{"compound": "SnF⁺ formation from gas-phase SnHF (e⁻ + SnHF → SnF⁺ + H + 2e⁻)", "method": "PBE0-D3(BJ)//ωB97X-D3(BJ)", "remark": "not checked against measurements", "thermochemical onset at 0 K [eV]": 9.74}
{"compound": "thermal atomic layer deposition of iridium on the Ir(111) surface from Ir(Me-amd)(CO)2 and O3", "system": "doses: 10 Pa for 2 s then 100 Pa for 10 s, with 5 s purges, Me-amd: N,N'-dimethylacetamidinate", "method": "a mean-field microkinetic model on rev-vdW-DF2 (worse than guessing on published processes)", "remark": "this model missed its lab check; the model has no sink for the precursor's carbon, so any that stays limits growth; saturation is unsure, as dense layers rebuild the surface; by-products leave only because the model's crowding weakens their binding; self-limited growth", "net growth per cycle (GPC) of Ir at 200 °C [atoms/nm²]": 3.2, "net growth per cycle (GPC) of Ir at 300 °C [atoms/nm²]": 26}
{"compound": "an isolated pair of neutral Ti and Sn atoms", "system": "lowest electronic state found, spin-unrestricted", "method": "scalar-relativistic PBE0", "remark": "unlike r2SCAN's", "Nα − Nβ at R = 2 Å": 2}
{"compound": "gaseous bis(1-dimethylamino-2-methyl-2-propoxo)germanium (Ge(dmamp)2)", "system": "C atom (bonded to 3 H and N; the lower in binding energy of 2 such; one of 2 alike), free gas-phase molecule", "method": "HSE06 ΔSCF on r2SCAN+rVV10 geometries", "C 1s CEBE (vs. vacuum, calibrated to one measured line) [eV]": 290.87, "C 1s binding energy shift relative to C bonded to 4 H in gas-phase CH4 [eV]": 0.03}
{"compound": "amorphous InGaZnO4 with a low mass density of 5.53 g cm⁻³", "system": "Zn atom (bonded to 3 O and 1 H; to 4 O without the defect; 1.77 Å from the defect) at an O vacancy holding one H (charge +1; as H on metal; the missing O was bonded to 2 In, 1 Ga and 1 Zn; nearest metals Ga at 1.7 Å, Zn at 2.0 Å, In at 2.6 Å, In at 2.9 Å and Ga at 3.2 Å)", "method": "HSE06 on r2SCAN geometries", "remark": "such values missed their lab check; a learned potential made the glass", "⁶⁷Zn quadrupole coupling constant (C_Q) [MHz]": -25.4}
{"compound": "O-site F dopant in amorphous InGaZnO (In/Ga/Zn = 1/2/1)", "system": "charge -1, as a fluoride ion, with two electrons trapped near it, with F bonded to Zn at 2.04 Å, Ga at 2.10 Å", "method": "DFT (r2SCAN)", "remark": "a learned potential made the glass; in a larger cell the conduction band may take its electrons", "highest defect-mode frequency in the harmonic, fixed-host approximation [cm-1]": 302, "Bader effective charge of that F [e]": -0.82}
{"compound": "C49 ZrSi2(001) / 7 atomic planes of N-terminated rock-salt TiN(111) / C49 ZrSi2(001) junction", "system": "lowest layer named first, shared in-plane supercell holding 4:15:4 surface cells, peak strain 3.8%, angle between close-packed rows across the lower interface 5°, across the upper 5°", "method": "DFT (PBEsol)", "remark": "the same calculation in r2SCAN missed its lab check; an idealized interface; a lower structure may exist", "adhesion work between TiN and the top ZrSi2 [J m-2]": 3.46}
{"compound": "C2H6_ad → 2 CH3_ad on Al/Ir-terminated IrAl(110)", "method": "harmonic transition-state theory on RPBE//rev-vdW-DF2", "300 °C reverse rate constant per site at unit coverages, log10(k/s⁻¹)": -10.9, "common logarithm of the reaction probability per molecule striking the surface from the gas at 300 °C": -31.3}
{"compound": "the gas-phase reaction SnH3Br → SnH2 + HBr", "method": "r2SCAN-D4//PBE0-D3(BJ)", "remark": "not checked against measurements; the saddle lies below the separated products", "single-step barrier height in enthalpy at 298 K [kJ/mol]": 169.1}
{"compound": "dissociation of adsorbed CH3C(C)O into adsorbed CH2C(C)O and H on Ru(10-15)", "method": "harmonic transition-state theory on r2SCAN+rVV10//rev-vdW-DF2", "remark": "the same calculation in rev-vdW-DF2 missed its lab check on barriers", "log10 of the forward rate constant in s⁻¹ at 200 °C": 10.2, "log10 of the forward rate constant in s⁻¹ at 300 °C": 10.6, "log10 of the forward rate constant in s⁻¹ at 400 °C": 10.8, "300 °C reverse rate constant per site at unit coverages, log10(k/s⁻¹)": 6.4}
{"compound": "amorphous In-Zn oxide (In:Zn = 1:3)", "system": "O atom (bonded to 4 Zn at 1.93 to 2.04 Å), defect-free, quenched sample 2", "method": "LAK on r2SCAN geometries", "remark": "such values missed their lab check; a learned potential made the glass", "¹⁷O NMR quadrupolar coupling parameter C_Q [MHz]": -1.90}
{"compound": "a-InGaZnO (In:Ga:Zn = 1:3:2)", "system": "O atom (of a hydroxyl; neighbours Ga at 2.05 Å (which has 5 O), In at 2.28 Å (5 O), In at 2.34 Å (6 O); H at 0.991 Å; 0.99 Å from the defect) at interstitial H (charge +1; as a hydroxyl; nearest metals Ga at 2.4 Å, Zn at 2.6 Å, In at 2.6 Å, Ga at 2.7 Å and Zn at 2.9 Å)", "method": "DFT (r2SCAN)", "remark": "such values missed their lab check; a learned potential made the glass", "¹⁷O NMR quadrupolar coupling parameter C_Q [MHz]": 4.99, "quadrupolar asymmetry parameter ηQ": 0.71}
{"compound": "gas-phase ion-pair formation e⁻ + NsBu2 → CH3CH2CHNCH(CH3)CH2CH3⁺ + CH3⁻ + e⁻", "system": "parent molecule: di-sec-butylaminyl radical", "method": "CCSD(T)//ωB97X-D3(BJ)", "remark": "not checked against measurements", "thermochemical onset at 0 K [eV]": 9.19}
{"compound": "amorphous In-Ga mixed oxide with a molar In-to-Ga ratio of 1:1", "system": "In atom (bonded to 6 O at 2.04 to 2.38 Å), quenched, defect-free, sample ID 3", "method": "LAK on r2SCAN geometries", "remark": "such values missed their lab check, which had only other elements; a learned potential made the glass", "quadrupole coupling constant C_Q of ¹¹⁵In [MHz]": 258}
{"compound": "beta-N4Si3", "system": "Fe interstitial (Fe_i), net magnetization 3 μB (q = -1), 2 μB (q = -2), metastable geometry for q = -2", "method": "DFT (r2SCAN)", "remark": "such energies were too low in their lab check", "vertical PL energy, conduction band electron captured by the defect at q = -1 [eV]": 0.11, "E_abs for electron photoemission to the conduction band from q = -2 (vertical) [eV]": 1.59, "Eem^vert (h⁺ capture, initial q = -2) [eV]": 3.40, "E_abs for hole photoemission to the valence band from q = -1 (vertical) [eV]": 4.88}
{"compound": "gaseous Os(OH)", "system": "name: hydroxoosmium", "method": "ωB97M-V without VV10//ωB97X-D3(BJ)", "dipole moment [D]": 1.66}
{"compound": "F-doped Σ3 (112)[1-10] symmetric tilt grain boundary of fcc Al", "system": "one solute per 0.78 nm² of boundary area", "method": "DFT (PBEsol)", "remark": "the same calculation in r2SCAN missed its lab check", "segregation energy at the most stable site, relative to a substitutional site in bulk Al (negative = favorable segregation) [eV]": -0.45}
{"compound": "4-layer stack of BN in Ab Ca Ac Cb stacking", "system": "atomic planes listed from the bottom, A/B/C for anions and a/b/c for cations", "method": "r2SCAN+rVV10", "interlayer gap d between layers 1 and 2 from the bottom, measured between facing atomic planes [Å]": 3.275, "interlayer gap d between layers 2 and 3 from the bottom, measured between facing atomic planes [Å]": 3.273, "interlayer gap d between layers 3 and 4 from the bottom, measured between facing atomic planes [Å]": 3.275}
{"compound": "AlRu", "space_group": "#221", "system": "suspended (111)-oriented film, 3.01 nm in thickness,, 35 atomic planes, both outermost planes Al, [1-21] transport at 300 K", "method": "RPBE on rescaled r2SCAN geometries", "remark": "not checked against measurements", "ballistic Landauer conductance per unit width at μ − EF = -0.2 eV [G₀/nm]": 39.0, "ballistic Landauer conductance per unit width at μ − EF = -0.1 eV [G₀/nm]": 35.3, "ballistic Landauer conductance per unit width at μ − EF = +0.1 eV [G₀/nm]": 31.6, "ballistic Landauer conductance per unit width at μ − EF = +0.2 eV [G₀/nm]": 27.2}
{"compound": "gas-phase dissociative ionization e⁻ + HfCp(OH)2 → HfCp(OH)⁺ + OH + 2 e⁻", "method": "ωB97M-V//ωB97X-D3(BJ)", "remark": "not checked against measurements", "thermochemical onset at 0 K [eV]": 11.54}
{"compound": "interstitial Ga impurity in hydrogenated silicon nitride dielectric (amorphous SiN:H, [H] = 20 at.%)", "system": "net charge +1, mean of the cells", "method": "HSE06 on r2SCAN geometries", "remark": "not checked against measurements; the glass is a bond-switching model; a lower path may be missing; the guest binds to a flaw of the glass in some cells", "Em (10 Å, from lowest-energy site) [eV]": 2.21}
{"compound": "a-InGaZnO (In:Ga:Zn = 1:1:2)", "system": "O atom (bonded to 1 In, 1 Ga and 1 Zn at 1.78 to 2.10 Å), quenched, defect-free, sample ID 5", "method": "LAK on r2SCAN geometries", "remark": "such values missed their lab check; a learned potential made the glass; the sign means little, as η is near 1", "¹⁷O NMR quadrupolar coupling parameter C_Q [MHz]": 3.93}
{"compound": "hydroxylated monoclinic ZrO2(-111), with 4.5 bridging OH per nm²", "system": "reaction C2H3O2* + H2O → AcOH + OH* at a full inhibitor layer of acetic acid (bound by AcOH + OH* → C2H3O2* + H2O; 4.5 per nm²), 1.33 nm² cell", "method": "HSE06-D3(BJ)//r2SCAN+rVV10", "remark": "r2SCAN+rVV10 missed its lab check on layers' densities and losses; a higher saddle may lie on the way; the saddle may be that of another motion", "surface reaction barrier starting from the adsorbed state [eV]": 1.39, "ΔETS (vs. separated reactants) [eV]": 0.26}
{"compound": "W self-adatom on the (321) face of BCC W", "system": "bulk-terminated surface", "method": "RPBE", "remark": "not checked against measurements", "E^f with respect to bulk [eV]": 0.73}